First-principles data

* intermetallic Ti3TaIn2 (No. 123): r²SCAN+SOC volume per atom 18.5 Å³/atom
* CaZn3SeTeS2 (Pmm2): GGA-PBEsol lowest q = 0 optical phonon frequency ν_opt (minus sign if imaginary) 40.89 cm⁻¹
* intermetallic CoPt (No. 51): HSE (remark: doubtful: the run may have ended in a false, metastable or unconverged electronic or spin state) lowest q = 0 optical phonon frequency ν_opt (minus sign if imaginary) -213.8 cm⁻¹
* magnesium lanthanum gold phosphide MgLaAuP2 (No. 156): GGA-PBEsol (remark: doubtful) static k value 24.2